According to PBEsol, the neutral Ca vacancy (V_Ca) in CaSc2Pd2 [P4/mbm] (30-atom cell, chemical potentials of the pure elements) has a formation enthalpy of 1.15 eV.
At the MS0 level, the TiAu2Al(110) surface [P4/mmm] (thickness t = 6.5 Å) shows a maximum spin magnetic moment on a single atom of 1.128 μB.
According to r2SCAN, a Mo-for-W substitution (Mo_W) in Ta3W2 [I4/mmm] (substitution level 1/10) has a unit-cell parameter a of 3.240 Å, a cell parameter along the c axis of 16.23 Å, an average distance from the dopant site to its 8 nearest neighbors of 2.783 Å and a ΔV_atom/V_atom of -0.082 %.
At the HSE06 level, a neutral He interstitial in K2Pd3Se4 [Fddd] (36-atom cell, from the pure elements) (remark: doubtful: it includes the strain energy of another functional's geometry) shows a formation enthalpy of 0.44 eV.
At the HSE06 level, InGa2Al2B3P8 [P2] (remark: doubtful: it includes the strain energy of another functional's geometry) shows a Ga3Al2B3P8–In3Al2B3P8 mixing energy (P222 endmembers as reference) of 4.475 meV/atom.
At the r2SCAN level, the Sr2AsCl(11-20) surface [R-3m] (thickness t = 11.1 Å) shows a calculated smallest valence-to-conduction band gap at the same k-point of 1.132 eV.
At the r2SCAN level, the IrCu3(100) surface [P4/nmm] (thickness t = 4.0 Å) shows a surface energy σ of 2.15 J/m^2.
According to MACE-MPA-0 (machine-learned potential), the neutral In vacancy (V_In) (site 2 of 2) in InGa3Sb4 [R3m] (48-atom cell, chemical potentials of the pure elements) has a formation enthalpy of 1.14 eV.
At the HSE06 level, CaAg [Pm-3m] shows a calculated band gap E_g of 0.00 eV.
At the r2SCAN level, the Ta2AgAl3(10-10) surface [P63/mmc] (thickness t = 4.5 Å) shows a density of states within about 0.2 eV of the Fermi energy of 0.879 states/eV per atom.
At the r2SCAN+rVV10 level, the Co2PdSi2(100) surface [P4/mbm] (thickness t = 13.2 Å) (remark: doubtful: the cells may be in different spin or electronic states, so their differences needn't come from the stated change) shows a surface energy σ of 2.67 J/m^2.
At the HISS level, BaCdP2O7 [P-1] shows a calculated widest gap in the density of states around E_F of 6.715 eV and a calculated HOMO-LUMO energy gap ΔE_HL of 6.715 eV.